Calculated properties

crystal & symmetry & case & theory & remark & result \\
\hline
Al2NiSc & Cmcm & - & DFT (r2SCAN) & not checked against measurements & Ni-s fraction of the projected DOS at the Fermi energy 1 %; Ni p-orbital share of the PDOS at E_F 3 %; PDOS_Ni-d(E_F)/ΣPDOS(E_F) 16 % \\
MoPt2 & Immm & - & DFT (r2SCAN) & not checked against measurements; the lattice has imaginary phonons at 295 K in one or more functionals & Mo-s fraction of the projected DOS at the Fermi energy 3 %; Mo p-orbital share of the PDOS at E_F 1 %; PDOS_Mo-d(E_F)/ΣPDOS(E_F) 53 %; Pt-s fraction of the projected DOS at the Fermi energy 2 %; Pt p-orbital share of the PDOS at E_F 3 %; PDOS_Pt-d(E_F)/ΣPDOS(E_F) 38 % \\
CaCu5 & P6/mmm & - & DFT (r2SCAN) & not checked against measurements & Ca-s fraction of the projected DOS at the Fermi energy 8 %; Ca p-orbital share of the PDOS at E_F 2 %; PDOS_Ca-d(E_F)/ΣPDOS(E_F) 6 %; Cu-s fraction of the projected DOS at the Fermi energy 36 %; Cu p-orbital share of the PDOS at E_F 21 %; PDOS_Cu-d(E_F)/ΣPDOS(E_F) 27 % \\
CaNiN & P4_2/mmc & - & DFT (r2SCAN) & not checked against measurements & Ca-s fraction of the projected DOS at the Fermi energy 3 %; Ca p-orbital share of the PDOS at E_F 1 %; PDOS_Ca-d(E_F)/ΣPDOS(E_F) 6 %; Ni p-orbital share of the PDOS at E_F 3 %; PDOS_Ni-d(E_F)/ΣPDOS(E_F) 55 %; N p-orbital share of the PDOS at E_F 33 % \\
YNi4B & P6/mmm & - & DFT (r2SCAN) & not checked against measurements & Y-s fraction of the projected DOS at the Fermi energy 5 %; PDOS_Y-d(E_F)/ΣPDOS(E_F) 13 %; Ni-s fraction of the projected DOS at the Fermi energy 6 %; Ni p-orbital share of the PDOS at E_F 4 %; PDOS_Ni-d(E_F)/ΣPDOS(E_F) 61 %; B-s fraction of the projected DOS at the Fermi energy 1 % \\
L12 TiRh3 & - & - & DFT (r2SCAN) & not checked against measurements & Ti-s fraction of the projected DOS at the Fermi energy 8 %; Ti p-orbital share of the PDOS at E_F 1 %; PDOS_Ti-d(E_F)/ΣPDOS(E_F) 23 %; Rh-s fraction of the projected DOS at the Fermi energy 4 %; Rh p-orbital share of the PDOS at E_F 5 %; PDOS_Rh-d(E_F)/ΣPDOS(E_F) 59 % \\
Os2Al3 & I4/mmm & - & DFT (r2SCAN) & not checked against measurements & Al-s fraction of the projected DOS at the Fermi energy 4 %; Al p-orbital share of the PDOS at E_F 30 %; PDOS_Al-d(E_F)/ΣPDOS(E_F) 1 %; Os-s fraction of the projected DOS at the Fermi energy 2 %; Os p-orbital share of the PDOS at E_F 4 %; PDOS_Os-d(E_F)/ΣPDOS(E_F) 60 % \\
MgCuSn & F-43m & - & DFT (r2SCAN) & not checked against measurements & Sn p-orbital share of the PDOS at E_F 68 % \\
B2 CuBe & - & - & DFT (r2SCAN) & not checked against measurements & Cu-s fraction of the projected DOS at the Fermi energy 14 %; Cu p-orbital share of the PDOS at E_F 19 %; PDOS_Cu-d(E_F)/ΣPDOS(E_F) 22 %; Be-s fraction of the projected DOS at the Fermi energy 14 %; Be p-orbital share of the PDOS at E_F 32 % \\
Cu3Au-type Mg3In & - & - & DFT (r2SCAN) & not checked against measurements & Mg-s fraction of the projected DOS at the Fermi energy 29 %; Mg p-orbital share of the PDOS at E_F 20 %; PDOS_Mg-d(E_F)/ΣPDOS(E_F) 1 %; In-s fraction of the projected DOS at the Fermi energy 4 %; In p-orbital share of the PDOS at E_F 44 % \\
LuPdIn & P-62m & - & DFT (r2SCAN) & not checked against measurements & Lu-s fraction of the projected DOS at the Fermi energy 4 %; Lu p-orbital share of the PDOS at E_F 2 %; PDOS_Lu-d(E_F)/ΣPDOS(E_F) 46 %; Pd-s fraction of the projected DOS at the Fermi energy 1 %; Pd p-orbital share of the PDOS at E_F 4 %; PDOS_Pd-d(E_F)/ΣPDOS(E_F) 9 % \\
Li2AgIn & F-43m & - & DFT (r2SCAN) & not checked against measurements & In p-orbital share of the PDOS at E_F 70 % \\
Heusler Au2ScAl & - & - & DFT (r2SCAN) & not checked against measurements; the lattice has imaginary phonons at 295 K in one or more functionals & Sc-s fraction of the projected DOS at the Fermi energy 2 %; Sc p-orbital share of the PDOS at E_F 1 %; PDOS_Sc-d(E_F)/ΣPDOS(E_F) 45 %; Al-s fraction of the projected DOS at the Fermi energy 2 %; Al p-orbital share of the PDOS at E_F 26 %; Au-s fraction of the projected DOS at the Fermi energy 5 % \\
CaCu5-type YCu5 & P6/mmm & - & DFT (r2SCAN) & not checked against measurements & Y-s fraction of the projected DOS at the Fermi energy 3 %; Y p-orbital share of the PDOS at E_F 2 %; PDOS_Y-d(E_F)/ΣPDOS(E_F) 27 %; Cu-s fraction of the projected DOS at the Fermi energy 22 %; Cu p-orbital share of the PDOS at E_F 17 %; PDOS_Cu-d(E_F)/ΣPDOS(E_F) 29 % \\
C49 ZrSi2 & - & - & DFT (r2SCAN) & not checked against measurements & Zr-s fraction of the projected DOS at the Fermi energy 1 %; Zr p-orbital share of the PDOS at E_F 1 %; PDOS_Zr-d(E_F)/ΣPDOS(E_F) 60 %; Si-s fraction of the projected DOS at the Fermi energy 5 %; Si p-orbital share of the PDOS at E_F 30 %; PDOS_Si-d(E_F)/ΣPDOS(E_F) 4 % \\
CaAg2Ge2 & I4/mmm & - & DFT (r2SCAN) & not checked against measurements & Ge-s fraction of the projected DOS at the Fermi energy 5 %; Ge p-orbital share of the PDOS at E_F 64 % \\
B2 ScAl & Pm-3m & - & DFT (r2SCAN) & not checked against measurements & Sc-s fraction of the projected DOS at the Fermi energy 8 %; Sc p-orbital share of the PDOS at E_F 1 %; PDOS_Sc-d(E_F)/ΣPDOS(E_F) 74 %; Al-s fraction of the projected DOS at the Fermi energy 2 %; Al p-orbital share of the PDOS at E_F 13 %; PDOS_Al-d(E_F)/ΣPDOS(E_F) 2 % \\
AlB2-type VB2 & P6/mmm & - & DFT (r2SCAN) & not checked against measurements & PDOS_V-d(E_F)/ΣPDOS(E_F) 90 %; B p-orbital share of the PDOS at E_F 10 % \\
alpha-Ca & - & - & DFT (r2SCAN) & not checked against measurements & Ca-s fraction of the projected DOS at the Fermi energy 15 %; Ca p-orbital share of the PDOS at E_F 41 %; PDOS_Ca-d(E_F)/ΣPDOS(E_F) 44 % \\
Ag2ScAl & Fm-3m & - & DFT (r2SCAN) & not checked against measurements & Sc-s fraction of the projected DOS at the Fermi energy 1 %; Sc p-orbital share of the PDOS at E_F 1 %; PDOS_Sc-d(E_F)/ΣPDOS(E_F) 54 %; Al-s fraction of the projected DOS at the Fermi energy 1 %; Al p-orbital share of the PDOS at E_F 22 %; Ag-s fraction of the projected DOS at the Fermi energy 5 % \\
LiPt7 & Fm-3m & - & DFT (r2SCAN) & not checked against measurements & Li-s fraction of the projected DOS at the Fermi energy 1 %; Pt-s fraction of the projected DOS at the Fermi energy 3 %; Pt p-orbital share of the PDOS at E_F 1 %; PDOS_Pt-d(E_F)/ΣPDOS(E_F) 95 % \\
Cu3Au-type ZrIr3 & - & - & DFT (r2SCAN) & not checked against measurements & Zr-s fraction of the projected DOS at the Fermi energy 6 %; Zr p-orbital share of the PDOS at E_F 1 %; PDOS_Zr-d(E_F)/ΣPDOS(E_F) 11 %; Ir-s fraction of the projected DOS at the Fermi energy 3 %; Ir p-orbital share of the PDOS at E_F 5 %; PDOS_Ir-d(E_F)/ΣPDOS(E_F) 74 % \\
AgCd & Pm-3m & - & DFT (r2SCAN) & not checked against measurements; the lattice has imaginary phonons at 295 K in one or more functionals & Ag-s fraction of the projected DOS at the Fermi energy 21 %; Ag p-orbital share of the PDOS at E_F 24 %; PDOS_Ag-d(E_F)/ΣPDOS(E_F) 7 %; Cd-s fraction of the projected DOS at the Fermi energy 19 %; Cd p-orbital share of the PDOS at E_F 28 %; PDOS_Cd-d(E_F)/ΣPDOS(E_F) 1 % \\
SnP & I4mm & - & DFT (r2SCAN) & not checked against measurements & Sn-s fraction of the projected DOS at the Fermi energy 24 %; Sn p-orbital share of the PDOS at E_F 33 %; PDOS_Sn-d(E_F)/ΣPDOS(E_F) 1 %; P-s fraction of the projected DOS at the Fermi energy 6 %; P p-orbital share of the PDOS at E_F 34 %; PDOS_P-d(E_F)/ΣPDOS(E_F) 2 % \\
ScNi & Pm-3m & - & DFT (r2SCAN) & not checked against measurements & Sc-s fraction of the projected DOS at the Fermi energy 9 %; Sc p-orbital share of the PDOS at E_F 4 %; PDOS_Sc-d(E_F)/ΣPDOS(E_F) 40 %; Ni-s fraction of the projected DOS at the Fermi energy 5 %; Ni p-orbital share of the PDOS at E_F 8 %; PDOS_Ni-d(E_F)/ΣPDOS(E_F) 35 % \\
ZrNi2Al5 & I4/mmm & - & DFT (r2SCAN) & not checked against measurements & PDOS_Zr-d(E_F)/ΣPDOS(E_F) 26 %; Ni-s fraction of the projected DOS at the Fermi energy 2 %; Ni p-orbital share of the PDOS at E_F 1 %; PDOS_Ni-d(E_F)/ΣPDOS(E_F) 33 %; Al-s fraction of the projected DOS at the Fermi energy 5 %; Al p-orbital share of the PDOS at E_F 31 % \\
Al2Y & Fd-3m & - & DFT (r2SCAN) & not checked against measurements & Y-s fraction of the projected DOS at the Fermi energy 3 %; Y p-orbital share of the PDOS at E_F 2 %; PDOS_Y-d(E_F)/ΣPDOS(E_F) 56 %; Al-s fraction of the projected DOS at the Fermi energy 3 %; Al p-orbital share of the PDOS at E_F 35 %; PDOS_Al-d(E_F)/ΣPDOS(E_F) 1 % \\
L10 TiGa & P4/mmm & - & DFT (r2SCAN) & not checked against measurements & Ti-s fraction of the projected DOS at the Fermi energy 2 %; Ti p-orbital share of the PDOS at E_F 1 %; PDOS_Ti-d(E_F)/ΣPDOS(E_F) 83 %; Ga-s fraction of the projected DOS at the Fermi energy 1 %; Ga p-orbital share of the PDOS at E_F 11 %; PDOS_Ga-d(E_F)/ΣPDOS(E_F) 1 % \\
L10 PtZn & - & - & DFT (r2SCAN) & not checked against measurements & Pt-s fraction of the projected DOS at the Fermi energy 15 %; Pt p-orbital share of the PDOS at E_F 13 %; PDOS_Pt-d(E_F)/ΣPDOS(E_F) 44 %; Zn-s fraction of the projected DOS at the Fermi energy 14 %; Zn p-orbital share of the PDOS at E_F 13 %; PDOS_Zn-d(E_F)/ΣPDOS(E_F) 2 % \\
orthorhombic ScRuSi & - & - & DFT (r2SCAN) & not checked against measurements & Si-s fraction of the projected DOS at the Fermi energy 1 %; Si p-orbital share of the PDOS at E_F 21 %; PDOS_Si-d(E_F)/ΣPDOS(E_F) 1 % \\
SrNi3Ge2 & P6_3/mmc & - & DFT (r2SCAN) & not checked against measurements & Sr p-orbital share of the PDOS at E_F 1 %; PDOS_Sr-d(E_F)/ΣPDOS(E_F) 4 %; Ni-s fraction of the projected DOS at the Fermi energy 3 %; Ni p-orbital share of the PDOS at E_F 3 %; PDOS_Ni-d(E_F)/ΣPDOS(E_F) 60 %; Ge-s fraction of the projected DOS at the Fermi energy 3 % \\
TiSi2-type TiGe2 & - & with a the shortest axis and c the longest & DFT (r2SCAN) & not checked against measurements & Ti p-orbital share of the PDOS at E_F 1 %; PDOS_Ti-d(E_F)/ΣPDOS(E_F) 70 %; Ge-s fraction of the projected DOS at the Fermi energy 3 %; Ge p-orbital share of the PDOS at E_F 25 %; PDOS_Ge-d(E_F)/ΣPDOS(E_F) 2 % \\